Simulation summary

TmVO3 [Pnma], (121) surface, ending in 2 O over 2 O and O, from the bulk band edges by HSE (remark: 4f levels left out) => IP 5.55 eV
monoclinic Ag2Al2Te3S [C2, No. 5], F substitutional on S (F_S), in the growth that favours it most by r2SCAN+rVV10 with HSE06 band edges => defect formation energy at mid-gap 1.92 eV
triclinic ZnVSF5 [P-1, No. 2], (100) surface, top layer F, then F by r²SCAN => work function 6.29 eV
monoclinic HfO2 [P21/c], Sr on Hf's site next to Sr on Hf's site by HSE (remark: the host may rearrange around Sr_Hf–Sr_Hf(0)) => net spin magnetic moment ms at defect charge 0 0 Bohr magnetons
monoclinic Sr2Pt(OH)8 [P2_1/c, No. 14], (100) surface, top layer H, then O, H and O by r²SCAN => outward shift δz of outer H atoms with respect to mid-slab 0.27 Å
CuAu-ordered CuInS2, Cu_In + In_Cu antisite pair, charge: 0 by r²SCAN => total energy change on exchanging the positions of two nearby atoms 0.99 eV
parkerite-type Rh3Bi2Se2 by r²SCAN => D(EF) with spin-orbit interaction 0.49 per eV per atom
triclinic Cu3Mn2F12·12H2O [P-1, No. 2], (101) surface, top layer 4 H, then 2 F, from the bulk band edges by r2SCAN+U => electron affinity 4.41 eV
Cu2CdSiSe2.5S1.5 [Pmn2_1, No. 31], random substitutional alloy by HSE => theoretical bandgap energy 1.82 eV
L12 ZrIr3 [Pm-3m], (110) surface, ending in half a plane of Ir over ZrIr by r²SCAN => direction-averaged surface stress (tensile positive) 2.0 N/m
tetragonal ScIn(AsO4)2 [I-4m2, No. 119], (110) surface, top layer 2 O, then InAs, from the bulk band edges by r²SCAN => electron affinity 4.79 eV
hexagonal Sr3(BO3)P [P6_3/mmc, No. 194], Li substitutional on Sr (Li_Sr), site 4f at 1/3 2/3 0.6, in the growth that favours it most by r2SCAN with HSE06 band edges (remark: further charges may be stable) => defect formation energy at mid-gap 0.66 eV
GaAs, migration of the Be interstitial, +2 charge state by HSE => E_mig for diffusion in three dimensions 0.74 eV
tetragonal EuCu4Al8 [I4/mmm, No. 139], (110) surface, top layer 2 Al, then 2 Al and 2 Cu and, on the other side, top layer EuCu2, then 2 Al by r²SCAN => mean specific surface energy 1.36 J m-2, mean direction-averaged surface stress (tensile positive) 1.5 N/m
rhombohedral Mg3TeO6 [R-3, No. 148], F substitutional on O (F_O), site 18f at 0.03 0.2 0.4 by r2SCAN with HSE06 band edges (remark: further charges may be stable) => E(−1/+1) - E_VBM 3.84 eV, E_CBM - E(−1/+1) 1.26 eV
chalcopyrite ZnGeP2 [I-42d, No. 122], (001) surface, top layer half a plane of P, then ZnGe by r²SCAN => theoretical Eg,surf 0.79 eV
trigonal Sr3Al3Ge2SbO14 [P321, No. 150], (10-10) surface, top layer O, then Sr, from the bulk band edges by HSE => IP 8.32 eV
orthorhombic MgHf2O5 [Cmcm, No. 63], H at an interstitial site (H_i) by DD-RSH-CAM => E(−1/+1) - E_VBM 5.60 eV, E_CBM - E(−1/+1) 2.47 eV
orthorhombic Yb8Si11 [Imm2, No. 44], (013) surface, top layer Si, then Yb and Si by r²SCAN => work function 3.86 eV
trigonal MoNiP8 [P-31c, No. 163], (10-11) surface, top layer 2 P, then P and, on the other side, top layer 3 P, then P by r²SCAN => mean specific surface energy 1.20 J m-2, mean direction-averaged surface stress (tensile positive) 1.4 N/m
monoclinic Zr2NbSe6 [C2/m, No. 12] by r2SCAN+rVV10 => geometric thickness of one layer (without vdW radii) 3.23 Å, lattice strain on going from bulk to free-standing monolayer 0.0 %, interlayer spacing in the crystal 6.36 Å, minimum interatomic separation between neighbouring layers 3.76 Å
tetragonal CeCu2Ge2 [I4/mmm, No. 139], (101) surface, top layer Cu, then Ge and, on the other side, top layer Ce, then Cu by r²SCAN => mean specific surface energy 1.48 J m-2, mean direction-averaged surface stress (tensile positive) 0.7 N/m
Ca10Bi4O3 [I4/mmm], (001) surface, ending in CaBi over Ca2O by r2SCAN+rVV10 => work function 2.10 eV
Cu2HgSiSe4 [Pmn21], Cu on Si's site by r2SCAN with HSE06 band edges (remark: further charges may be stable) => unpaired-spin count for q = 0 1, unpaired-spin count for q = -1 0.00, unpaired-spin count for q = -2 1
monoclinic GaAlTe3 [Cc, No. 9], antisite Te on the Al sublattice (Te_Al), in the growth that favours it most by r2SCAN+rVV10 with HSE06 band edges (remark: further charges may be stable) => defect formation energy at mid-gap 1.35 eV
tetragonal Cu2MgSiS4 [I-42m, No. 121], P substitutional on Si (P_Si) by r2SCAN with HSE06 band edges => zero-phonon transition energy for hole capture by the q = 0 defect 1.76 eV, structural relaxation energy after a defect of charge 0 captures a hole 0.47 eV, mean phonon energy ħω for hole capture at q = 0 34 meV, lower-bound Huang-Rhys factor for capture of a hole by the defect with charge 0 13.7, classical nonradiative hole-trapping barrier (defect charge 0 before capture) 0.88 eV, peak photon energy emitted if hole capture by the 0 charge state is radiative 1.29 eV
tetragonal Tb2FeGa8 [P4/mmm, No. 123], (100) surface, top layer 5 Ga, then Tb2FeGa3 and, on the other side, top layer Tb2FeGa3, then 5 Ga by r²SCAN => mean specific surface energy 1.06 J m-2, mean direction-averaged surface stress (tensile positive) 1.5 N/m
orthorhombic Pt2B [Pnnm, No. 58], (100) surface, top layer half a plane of B, then 2 Pt by r²SCAN => outward shift δz of outer B atoms with respect to mid-slab -0.71 Å
triclinic Gd2Zn(SO4)2(TeO3)2 [P-1, No. 2], (010) surface, top layer O, then O and OTe, from the bulk band edges by HSE => IP 8.39 eV
orthorhombic Mg3MoN4 [Pmn2_1, No. 31], Mo vacancy (V_Mo) by HSE (remark: further charges may be stable) => E(+2/+4) - E_VBM 0.09 eV, E_CBM - E(+2/+4) 4.17 eV, E(+1/+2) - E_VBM 2.07 eV, E_CBM - E(+1/+2) 2.18 eV, E(0/+1) - E_VBM 2.65 eV, E_CBM - E(0/+1) 1.61 eV
β-Ga2O3 [C2/m], Cl on O's site next to Li on Ga's site by r²SCAN => E_bind (positive means attraction) for (Cl_O-Li_Ga) (q = +1) from Cl_O (q = +1) + Li_Ga (q = 0) 1.28 eV, E_bind (positive means attraction) for (Cl_O-Li_Ga) (q = 0) from Cl_O (q = +1) + Li_Ga (q = -1) 1.58 eV, E_bind (positive means attraction) for (Cl_O-Li_Ga) (q = -1) from Cl_O (q = +1) + Li_Ga (q = -2) 1.84 eV
tetragonal CaNi4Sn2 [I4/mcm, No. 140], (110) surface, top layer half a plane of Ca, then Sn by r²SCAN => E_surf 1.34 J m-2